Within GGA-PBEsol, barium metatantalate in Pbam, orthorhombic (remark: without LO-TO splitting) is found to have a top zone-centre optical mode of 825 cm⁻¹.